Computed values

## triclinic Cs₃Te₂Se₂ (space group #2)
r2SCAN+rVV10 results
ρ_calc: 4.54 g/cm^3
energy relative to competing phases: 104 meV/atom
cohesive energy: 2.78 eV per atom
Fermi-level density of states: 0.70 per eV per atom